Simulation summary

Calculations on gaseous Zr(OSi(NH2)3)(N(CH3)2)3 with ωB97X-D3(BJ) yield a μ of 2.45 D.

Calculations on Cl on N's site in BN in F-43m with HSE06 hybrid DFT (remark: the host's gap may be too narrow) yield a (+1/+2) thermodynamic transition level above the valence band edge of 4.51 eV, a (+1/+2) thermodynamic transition level below the conduction band edge of 1.28 eV, a (0/+1) thermodynamic transition level above the valence band edge of 5.06 eV and a (0/+1) thermodynamic transition level below the conduction band edge of 0.73 eV.